Q: What does detailed balance with unit sticking on r²SCAN+rVV10//rev-vdW-DF2 give for Al(Me-amd)(CH3)2 adsorbed on Al/Rh-terminated RhAl(110) (Me-amd: N,N'-dimethylacetamidinate) (remark: the same calculation in rev-vdW-DF2 missed its lab check on binding energies)?
A: The log10 k_des (s⁻¹) at 200 °C is 1.5.

Q: What does DFT (r2SCAN) give for an aluminum–carbon defect pair (AlB–CB) in h-boron nitride in P6_3/mmc (+1 charge state, lattice parameters fixed at experimental values) (remark: such values missed their lab check, which had only other elements)?
A: The initial-state B 1s core-level binding-energy shift relative to the perfect crystal (single atom 3.4 Å from the defect center, highest value among 3 inequivalent sites at that distance) is 1.43 eV, the initial-state B 1s core-level binding-energy shift relative to the perfect crystal (single atom 3.8 Å from the defect center, lower value of the 2 inequivalent sites at that distance) is 1.15 eV, the B 1s BE shift vs. defect-free bulk in the initial-state approximation (single atom 3.8 Å from the defect centre, higher-valued of 2 environments at this distance) is 1.39 eV and the defect-induced change in the 1s binding energy of one boron atom 3.9 Å from the center of the defect (initial-state model, relative to the perfect crystal) is 0.30 eV.

Task: estimate the r²SCAN on r²SCAN+rVV10 geometries result for a surface Ru atom (bonded to 3 H and 9 Ru, and to C of the adsorbate; level with the adsorbate-free surface's top heavy atom) beside intact adsorbed C2H2 on Ru(0001) with 1 ML of H in fcc sites (at a coverage of 0.99/nm²) (remark: at best metastable, as a reacted form is lower; a bond of the surface opens).
Answer: net Bader charge of the ruthenium atom in the ground state 0.17 e and Bader charge on Ru in the core-hole state, including the charge of the hole -0.14 e

Task: estimate the DFT (r2SCAN) result for an yttrium–copper defect pair (Y_{Hf}–Cu_{i}) in monoclinic hafnium(IV) oxide in P2_1/c (charge 0, atom: Cu with 5 O at 1.96 to 2.45 Å and 3 Hf at 2.49 to 2.77 Å, part of the defect).
Answer: net Bader charge on Cu in the ground state 0.64 e